{"compound": "a-In–Ga–Zn–O with cation ratio In:Ga:Zn = 10:1:1", "system": "O atom (bonded to 4 In at 2.07 to 2.33 Å) (the lower in coupling of 2 such), defect-free, quenched sample 3", "method": "DFT-r2SCAN", "remark": "such values missed their lab check; a learned potential made the glass", "quadrupole coupling C_Q of ¹⁷O [MHz]": -3.11, "field-gradient asymmetry η": 0.30}
{"compound": "amorphous InGaZnO₄ with a low mass density of 5.53 g cm⁻³", "system": "O atom (bonded to 4 In; 3.71 Å from the defect) at interstitial H (charge +1; as a hydroxyl; nearest metals In at 2.6 Å, Zn at 2.7 Å, In at 2.8 Å, Ga at 3.0 Å and In at 3.1 Å)", "method": "HSE06 on r2SCAN geometries", "remark": "such values missed their lab check; a learned potential made the glass", "quadrupole coupling C_Q of ¹⁷O [MHz]": 1.64}
{"compound": "a-In–Ga–Zn–O with cation ratio In:Ga:Zn = 2:1:2", "system": "O atom (bonded to 1 In, 1 Ga and 1 Zn at 1.82 to 2.12 Å), defect-free, quenched sample 1", "method": "LAK on r2SCAN geometries", "remark": "such values missed their lab check; a learned potential made the glass", "quadrupole coupling C_Q of ¹⁷O [MHz]": 4.28}
{"compound": "amorphous In-Ga-Zn oxide (In:Ga:Zn = 4:1:1)", "system": "O atom (bonded to 2 In and 2 Ga at 1.86 to 2.29 Å), defect-free, quenched sample 1", "method": "LAK on r2SCAN geometries", "remark": "such values missed their lab check; a learned potential made the glass", "quadrupole coupling C_Q of ¹⁷O [MHz]": -2.36}
{"compound": "a-In–Ga–Zn–O with cation ratio In:Ga:Zn = 2:2:1", "system": "O atom (bonded to 2 In and 1 Ga; 3.91 Å from the defect) at interstitial H (charge -1; as H on metal; nearest metals In at 1.9 Å, In at 2.0 Å, In at 2.2 Å, Zn at 2.9 Å and Ga at 3.2 Å)", "method": "LAK on r2SCAN geometries", "remark": "such values missed their lab check; a learned potential made the glass; usually not the lowest form at this charge", "quadrupole coupling C_Q of ¹⁷O [MHz]": 5.66}
{"compound": "amorphous indium-gallium oxide (3:1 In:Ga)", "system": "O atom (neighbours Ga at 1.81 Å (which has 4 O), In at 2.12 Å (5 O), In at 2.16 Å (5 O); 3.39 Å from the defect) at an O vacancy (charge 0; the missing O was bonded to 4 In; nearest metals In at 1.9 Å, In at 2.1 Å, In at 2.3 Å, In at 3.0 Å and Ga at 3.2 Å)", "method": "HSE06 on r2SCAN geometries", "remark": "such values missed their lab check; a learned potential made the glass; it may ionize in a larger cell", "quadrupole coupling C_Q of ¹⁷O [MHz]": 5.57, "field-gradient asymmetry η": 0.22}
{"compound": "In₂O₃ (amorphous)", "system": "O atom (bonded to 4 In; 3.68 Å from the defect) at an O vacancy (charge +2; the missing O was bonded to 4 In; nearest metals In at 2.0 Å, In at 2.4 Å, In at 2.5 Å, In at 2.7 Å and In at 3.2 Å)", "method": "LAK on r2SCAN geometries", "remark": "such values missed their lab check; a learned potential made the glass; includes a lasting rearrangement of the glass", "quadrupole coupling C_Q of ¹⁷O [MHz]": 1.93}
{"compound": "a-In–Ga–Zn–O with cation ratio In:Ga:Zn = 2:1:3", "system": "O atom (bonded to 3 In; to 3 In and 1 Zn without the defect; 3.31 Å from the defect) at an O vacancy holding one H (charge -1; as H on metal; the missing O was bonded to 1 In and 2 Zn; nearest metals Zn at 1.9 Å, Zn at 2.2 Å, In at 2.4 Å, In at 2.8 Å and Zn at 3.1 Å)", "method": "HSE06 on r2SCAN geometries", "remark": "such values missed their lab check; a learned potential made the glass; it may ionize in a larger cell; metals trap two of the electrons, and in HSE06 such forms are almost never as stable as charge +1", "quadrupole coupling C_Q of ¹⁷O [MHz]": 4.78}